1. substitutional Ga on the W site in amorphous W$_{50}$Si$_{20}$N$_{30}$, averaged over the different sites: RPBE on r2SCAN geometries (remark: not checked against measurements; a learned potential made the glass; some hops differ from the host atom's; only 2 sites gave a value; sites were chosen for an easy hop of the host's atom) dopant–vacancy pair binding energy, adjacent W vacancy, positive if attractive 0.49 eV, relative activation energy for vacancy hopping vs W (barrier difference less binding) -1.70 eV